First-principles data

baddeleyite-type hafnium dioxide, Os_Hf, charge -1, spin 1/2, about C1 symmetry, nucleus: Hf with 7 O at 2.05 to 2.23 Å, 3.16 Å from the atom with the most spin / HSE / Voronoi atomic spin population ρ: 0.000 electrons / N_d↑ − N_d↓ in the atom's PAW sphere: -0.001 electrons
monoclinic ZrO2 in P21/c, F on O's site next to Ti on Zr's site, charge 0, spin 1/2, on the O site with 3 Zr at a mean 2.09 Å, about C1 symmetry, nucleus: Ti with 6 O at 2.03 to 2.27 Å and 1 F at 2.14 Å, part of the defect and with the most spin / HSE / Voronoi atomic spin population ρ: 0.903 electrons / s-projected spin magnetization within the atom's PAW sphere: 0.005 electrons / p-orbital spin population in the atom's PAW sphere: 0.006 electrons / N_d↑ − N_d↓ in the atom's PAW sphere: 0.872 electrons
4H-SiC in P63mc, B on Si's site next to Mg on Si's site, 4H polytype, charge -2, spin 1/2, on the quasi-cubic site of Si and the quasi-cubic site of Si, about C1 symmetry, nucleus: Si with 4 C at 1.87 to 1.90 Å, 1.87 Å from the atom with the most spin / r2SCAN on HSE06 geometries / Voronoi atomic spin population ρ: 0.003 electrons
hafnon (hafnium orthosilicate), H_i-P_Si associate, charge -1, spin 1/2, about C1 symmetry, nucleus: P with 1 H at 1.40 Å and 4 O at 1.69 to 1.78 Å, part of the defect and with the most spin / HSE (remark: this charge is never the stable one) / Voronoi atomic spin population ρ: 0.441 electrons / s-projected spin magnetization within the atom's PAW sphere: 0.106 electrons / p-orbital spin population in the atom's PAW sphere: 0.169 electrons / N_d↑ − N_d↓ in the atom's PAW sphere: 0.048 electrons
gallium(III) nitride, F_i-Mn_Ga associate, charge +1, spin 1, about Cs symmetry, nucleus: F with 1 Mn at 1.85 Å and 2 Ga at 2.03 Å, part of the defect, 1.85 Å from the atom with the most spin / HSE (remark: may be spin-contaminated) / Voronoi atomic spin population ρ: -0.007 electrons / p-orbital spin population in the atom's PAW sphere: -0.022 electrons
gallium(III) phosphide, Hf_Ga, charge 0, spin 1/2, about D2 symmetry, nucleus: P with 4 Ga at 2.35 to 2.36 Å, 5.97 Å from the atom with the most spin, mean of 4 alike / r2SCAN on HSE06 geometries / Voronoi atomic spin population ρ: 0.002 electrons
zincblende SiGe, W_i, an ordered alloy, charge +1, spin 1/2, about C3v symmetry, nucleus: Si with 4 Ge at 2.40 to 2.51 Å and 1 W at 2.44 Å, 2.44 Å from the atom with the most spin, mean of 3 alike / PBEsol on HSE06 geometries (remark: sensitive to the k-mesh) / Voronoi atomic spin population ρ: 0.015 electrons
hexagonal lanthanum(III) oxide in P-3m1, N_O-N_O associate, charge +2, spin 1, on the O site with 6 La at a mean 2.73 Å and the O site with 4 La at a mean 2.39 Å, about Cs symmetry, nucleus: La with 6 O at 2.31 to 2.75 Å and 1 N at 2.70 Å, 2.7 Å from the atom with the most spin / HSE / Voronoi atomic spin population ρ: 0.029 electrons / s-projected spin magnetization within the atom's PAW sphere: 0.002 electrons / p-orbital spin population in the atom's PAW sphere: 0.006 electrons / N_d↑ − N_d↓ in the atom's PAW sphere: 0.009 electrons / f-orbital spin population in the atom's PAW sphere: 0.005 electrons
magnesia, V_Mg-Al_Mg associate, charge +1, spin 1, about C2v symmetry, nucleus: Mg with 6 O at 2.05 to 2.14 Å, 2.14 Å from the atom with the most spin, mean of 4 alike / PBEsol on HSE06 geometries / Voronoi atomic spin population ρ: -0.003 electrons
bixbyite In2O3 in Ia-3, Rh on In's site, charge +1, spin 1/2, on the In site with 6 O at a mean 2.18 Å, about Ci symmetry, nucleus: In with 6 O at 2.11 to 2.29 Å, 3.34 Å from the atom with the most spin, mean of 2 alike / r2SCAN on HSE06 geometries / Voronoi atomic spin population ρ: 0.009 electrons
tetragonal rutile stannic oxide, Ca_Sn, charge -1, spin 1/2, about Cs symmetry, nucleus: Sn with 6 O at 2.06 to 2.08 Å, 3.58 Å from the atom with the most spin / DD-PBE0 on HSE06 geometries / Voronoi atomic spin population ρ: 0.000 electrons
beta-trisilicon tetranitride, Si_N-Mg_Si associate, charge 0, spin 1/2, on the N site with 3 Si at a mean 1.73 Å, about Cs symmetry, nucleus: Si with 3 N at 1.74 to 1.77 Å and 1 Mg at 2.45 Å, 3.11 Å from the atom with the most spin / HSE / Voronoi atomic spin population ρ: 0.261 electrons / s-projected spin magnetization within the atom's PAW sphere: 0.059 electrons / p-orbital spin population in the atom's PAW sphere: 0.096 electrons / N_d↑ − N_d↓ in the atom's PAW sphere: 0.008 electrons
disilicon dinitride oxide in Cmc21, Sc_Si, charge +1, spin 1, about C1 symmetry, nucleus: Si with 1 O at 1.61 Å and 3 N at 1.71 to 1.76 Å, 1.76 Å from the atom with the most spin / DD-PBE0 on HSE06 geometries / Voronoi atomic spin population ρ: 0.000 electrons
elemental silicon, Sn_Si-Au_Si associate, charge 0, spin 1/2, about Cs symmetry, nucleus: Si with 4 Si at 2.32 to 2.36 Å, 4.7 Å from the atom with the most spin, mean of 2 alike / HSE / Voronoi atomic spin population ρ: 0.018 electrons / s-projected spin magnetization within the atom's PAW sphere: 0.002 electrons / p-orbital spin population in the atom's PAW sphere: 0.009 electrons
germanium, V_Ge-Bi_Ge associate, at the measured lattice, charge 0, spin 1/2, about Cs symmetry, nucleus: Ge with 3 Ge at 2.46 to 2.49 Å, 3.59 Å from the atom with the most spin / PBEsol on HSE06 geometries (remark: probably depends on the cell's size; sensitive to the k-mesh) / Voronoi atomic spin population ρ: 0.006 electrons
ZrSiO4 in I41/amd, F on O's site next to La on Zr's site, charge -1, spin 1/2, about Cs symmetry, nucleus: Zr with 7 O at 2.14 to 2.35 Å and 1 F at 2.38 Å, with the most spin / HSE (remark: this charge is never the stable one) / Voronoi atomic spin population ρ: 0.729 electrons / s-projected spin magnetization within the atom's PAW sphere: 0.067 electrons / p-orbital spin population in the atom's PAW sphere: -0.004 electrons / N_d↑ − N_d↓ in the atom's PAW sphere: 0.579 electrons / f-orbital spin population in the atom's PAW sphere: 0.001 electrons
hafnium zirconate in Pc, Cr_Hf, polar orthorhombic phase, Hf and Zr in alternate (001) planes, charge -1, spin 3/2, about C1 symmetry, nucleus: Hf with 7 O at 2.04 to 2.26 Å, 3.43 Å from the atom with the most spin / r2SCAN on HSE06 geometries / Voronoi atomic spin population ρ: 0.002 electrons
wurtzite AlN in P63mc, Si on Al's site next to a vacancy of Al, charge +1, spin 3/2, about C1 symmetry, nucleus: Al with 4 N at 1.87 to 1.89 Å, 1.87 Å from the atom with the most spin / DD-PBE0 on HSE06 geometries (remark: the ground state is unsure) / Voronoi atomic spin population ρ: 0.002 electrons
α-Al2O3 in R-3c, C on Al's site next to Cl on O's site, charge +1, spin 1/2, about C1 symmetry, nucleus: Cl with 3 Al at 2.13 to 2.27 Å and 1 C at 2.39 Å, part of the defect, 2.39 Å from the atom with the most spin / HSE / Voronoi atomic spin population ρ: 0.052 electrons / s-projected spin magnetization within the atom's PAW sphere: 0.007 electrons / p-orbital spin population in the atom's PAW sphere: 0.022 electrons / N_d↑ − N_d↓ in the atom's PAW sphere: 0.010 electrons
cubic yttrium(III) oxide in Ia-3, Ti_Y, charge +2, spin 1/2, on the Y site with 6 O at a mean 2.28 Å, about C1 symmetry, nucleus: Y with 6 O at 2.21 to 2.39 Å, 2.32 Å from the atom with the most spin / DD-PBE0 on HSE06 geometries / Voronoi atomic spin population ρ: -0.007 electrons
zinc-blende InP in F-43m, O on P's site next to Si on In's site, charge +1, spin 1/2, about Cs symmetry, nucleus: In with 4 P at 2.55 to 2.59 Å, 4.19 Å from the atom with the most spin, mean of 2 alike / DD-PBE0 on HSE06 geometries (remark: this charge is never the stable one) / Voronoi atomic spin population ρ: 0.007 electrons